La2AgRuO6 in P2_1/c
functional: r2SCAN meta-GGA
crystal density: 7.01 g cm⁻³
energy relative to competing phases: 10 meV per atom
energy of cohesion: 5.75 eV atom⁻¹

LiBiBr6 in R-3
functional: r2SCAN+rVV10
heat of formation: -0.66 eV atom⁻¹